Simulation summary

## luberoite (Pt5Se4)
rSCAN results
calculated electronic band gap: 0.00 eV

## La2PbTiO6 [R-3], (0001) biaxial strain, ε = +2.4%
DFT-PBE results
calculated electronic band gap: 2.16 eV

## ordered TlCl0.5Br0.5 [P4/mmm]
GW (G0W0@PBE) results
calculated electronic band gap: 3.27 eV

## Nb2O5 [Pbam]
DFT-PBE results
calculated electronic band gap: 2.51 eV
experiment: Nb2O5 (phase not stated): band gap 3.49 eV (approximate)